{"formula": "bare W(110) slab", "case": "reaction Mo(NtBu)2(NMe2)2 → Mo(NtBu)2(NMe2)* + NMe2* (Mo(NtBu)2(NMe2)2 = bis(tert-butylimido)bis(dimethylamido)molybdenum) at a full inhibitor layer of (dimethylamino)trimethylsilane (bound by SiMe3(NMe2) → SiC5H14N* + ½ H2; 2.0 per nm²), less one molecule per cell,, 1.48 nm² cell", "xc": "r2SCAN+rVV10", "remark": "not checked against measurements; an unconfirmed saddle; the inhibitors move aside, over an unknown barrier", "transition-state energy (relative to the separated reactants) [eV]": -3.09, "activation barrier (from the adsorbed state) [eV]": 0.25, "shift of the transition-state energy by the inhibitor (inhibited less uninhibited surface, each at its best site) [eV]": 2.35}
{"formula": "amorphous SiO2 with 4.1 OH per nm²", "case": "reaction O-[C3H9Si]* + ZnEt2 → O-ZnEt* + [C3H9Si]Et (ZnEt2 = diethylzinc) at a full inhibitor layer of (dimethylamino)trimethylsilane (bound by SiMe3(NMe2) + H* → SiC3H9* + C2H7N; 2.8 per nm²), less one molecule per cell,, 1.45 nm² cell", "xc": "ωB97M-V//r2SCAN+rVV10", "remark": "not checked against measurements; one patch of a glass that a learned potential made; the slab has a lower form", "transition-state energy (relative to the separated reactants) [eV]": 1.40, "activation barrier (from the adsorbed state) [eV]": 2.24, "reaction energy (from the separated reactants to the adsorbed products) [eV]": -0.54, "reaction energy (from the separated reactants to the separated products) [eV]": 0.10}
{"formula": "amorphous HfO2 with 6.7 OH/nm²", "case": "reaction HfCl4 → HfCl3* + Cl* at a full inhibitor layer of butylphosphonic acid (bound by BuPO3H2 + OH* → PC4H10O3* + H2O; 3.3 per nm²), 1.19 nm² cell", "xc": "optB88-vdW//r2SCAN+rVV10", "remark": "not checked against measurements; a lower path may exist; one patch of a glass that a learned potential made; the top may be a constrained point on the way into the layer", "transition-state energy (relative to the separated reactants) [eV]": -0.43, "shift of the transition-state energy by the inhibitor (inhibited less uninhibited surface, each at its best site) [eV]": 1.57}
{"formula": "amorphous Al2O3 with 7.2 OH per nm²", "case": "reaction O-H* + Si2H6 → O-SiH2(SiH3)* + H2, 1.11 nm² cell", "xc": "HSE06-D3(BJ)//r2SCAN+rVV10", "remark": "r2SCAN+rVV10 missed its lab check on barriers; one patch of a glass that a learned potential made; the slab has a lower form", "transition-state energy (relative to the separated reactants) [eV]": 0.37}